First-principles data

Ca2MgO3 (space group Immm), (010) surface, 11.6 Å film
functional: rigid-ion Morse (force field)
surface energy: 0.8 J m-2

LiFeAl₂O₆ (space group No. 12), Ru substituting for Fe, on 1 of 5 sublattice sites
functional: r2SCAN meta-GGA
remark: not the ground state
theoretical widest band gap in the vicinity of the Fermi level: 0.881 eV
theoretical energy gap between occupied and unoccupied states: 0.881 eV

PtNi3CuAl3 (space group P4mm)
functional: OFR2
DOS within ~0.4 eV of EF: 0.430 states/eV per atom

InAlSe2 (space group I4/mcm)
functional: HSE06 hybrid DFT
theoretical electronic band gap: 0.0 eV

1T-tantalum disulfide
functional: rVV10
DOS within ~0.4 eV of EF: 0.486 states/eV per atom

TiCu₂, (10-10) slab, around 7 angstroms thick, outermost copper swapped out for cobalt
functional: DFT (PBEsol)
total magnetic moment per atom: 0.2 μ_B/atom

Zr₃Ni₄Ge₂Si₂ (space group No. 71)
functional: r²SCAN+rVV10
DOS within ~0.4 eV of EF: 0.373 states/eV per atom

In₂Ga₅P₇ (space group No. 8), Sn substituting for In (site 2 of 2), on 1 of 4 sublattice sites
functional: SevenNet-l3i5 (machine-learned potential)
substitutional energy: 0.3 eV

Pt₃Pd₄Au (space group No. 12), neutral Pd on the Au site, supercell of 32 atoms
functional: HSE06 hybrid DFT
DOS within ~0.4 eV of EF: 1.135 states/eV per atom

ordered Hf₀.₅Zr₀.₅S₀.₅Se₁.₅ (space group No. 164), neutral S self-interstitial, 48-atom supercell, elemental reference states
functional: r²SCAN+D3(BJ)
formation energy: 1.0 eV

BiO2 (space group C2/c), (001) surface, 9.3 Å film
functional: DFT (PBEsol)
surface energy: 1.1 J m-2

SrHfIr2Al (space group I-4m2), neutral Sr vacancy, 25-atom cell
functional: r2SCAN meta-GGA
mean outward relaxation of the nearest neighbours around the defect: -0.007 Å
maximum host-atom displacement: 0.102 Å

La₄Co₃NiO₁₀ (space group No. 2)
functional: HISS
total magnetic moment per atom: 0.4 μ_B/atom

K₂NaNbSe₄, (100) slab, about 12 Å thick, orientation given in the ordered crystal's axes, with sulfur in place of the outermost selenium
functional: DFT-LDA
IP: 5.7 eV

TaRh2 (space group P63/mmc), neutral Ta vacancy, 36-atom cell
functional: DFT (PBEsol)
DOS within ~0.4 eV of EF: 0.580 states/eV per atom

MgScRhZn (space group No. 216), (110) slab, thickness t = 11.3 Å
functional: r2SCAN meta-GGA
surface energy: 1.3 J m-2

MoPtPdNi (space group No. 99)
functional: r2SCAN meta-GGA
DOS within ~0.4 eV of EF: 0.819 states/eV per atom

ordered Ba₀.₅Sr₀.₂₅Ca₀.₂₅ (space group No. 99)
functional: BEEF-vdW
DOS within ~0.4 eV of EF: 1.420 states/eV per atom

Hf₂ZrN (space group No. 65)
functional: r²SCAN+SOC
DOS within ~0.4 eV of EF: 0.494 states/eV per atom

ordered Mg₀.₅Cd₀.₅Te (space group No. 12), (010) slab, thickness t = 8.4 Å
functional: r2SCAN meta-GGA
IP: 5.0 eV

Pd₃Te₈ (space group No. 148), Pt substituting for Pd, on 1 of 9 sublattice sites
functional: HSE06 hybrid DFT
substitutional energy: -0.1 eV

Fe₄Co₇Pt₃ (space group No. 99)
functional: r2SCAN meta-GGA
DOS within ~0.4 eV of EF: 0.518 states/eV per atom
spin polarization near EF: -53.02 %
largest local spin magnetic moment μ_spin: 3.048 μB

NaIBr₂ (space group No. 194), (11-20) slab, thickness t = 9.2 Å
functional: r²SCAN+D3(BJ)
IP: 6.1 eV

In₃GaAl₃N₇ (space group No. 8), C substituting for N (site 7 of 7), on 1 of 21 sublattice sites
functional: r2SCAN meta-GGA
total spin magnetic moment of the cell: 1 μB
largest local spin magnetic moment μ_spin: 0.388 μB